When Cu3Au-type InPt3 (-0.8% (111) biaxial strain) is calculated with DFT (r2SCAN) (remark: doubtful: it includes the strain energy of another functional's geometry), the ΔE vs. the undeformed cell is 6.433 meV per atom.